DFT (r2SCAN) gives MgIrZn2 (space group I4/mmm) a C11 of 165 GPa, a C12 of 117 GPa, a C13 of 123 GPa, a C33 of 184 GPa, a C44 of 87.4 GPa and a C66 of 91.8 GPa.
r2SCAN+rVV10 predicts that monoclinic C6H8CdI2N4 (space group C2/c) has a C44 of 5.6 GPa, a C55 of 4.7 GPa, a C66 of 0.3 GPa, a C15 of -5.5 GPa, a C25 of 1.5 GPa and a C35 of -0.7 GPa.
r2SCAN+rVV10 gives triclinic C29H29NO8S2 (space group P1) a C11 of 20.7 GPa, a C12 of 7.3 GPa, a C13 of 8.0 GPa, a C22 of 21.3 GPa, a C23 of 9.6 GPa and a C33 of 17.8 GPa.
DFT (r2SCAN) gives monoclinic Na3FeSe3 (space group P21/c) a C11 of 39.4 GPa, a C12 of 14.0 GPa, a C13 of 18.1 GPa, a C22 of 41.4 GPa, a C23 of 17.9 GPa and a C33 of 44.0 GPa.
r2SCAN+U gives triclinic Fe2P2O7 (space group P-1) a C11 of 164 GPa, a C12 of 123 GPa, a C13 of 67.7 GPa, a C22 of 232 GPa, a C23 of 107 GPa and a C33 of 149 GPa.
r2SCAN+rVV10 predicts that monoclinic CH4NaO7P2Sm (space group P21/c) has a C11 of 136 GPa, a C12 of 24.7 GPa, a C13 of 53.1 GPa, a C22 of 94.3 GPa, a C23 of 32.2 GPa and a C33 of 141 GPa.
DFT (r2SCAN) gives Sc2PO (space group R-3m) a C11 of 214 GPa, a C12 of 88.9 GPa, a C13 of 83.6 GPa, a C33 of 230 GPa, a C44 of 99.9 GPa and a C14 of -10.0 GPa.
r2SCAN+rVV10 gives monoclinic C5H8N4O3 (space group P21) a C46 of 0.9 GPa.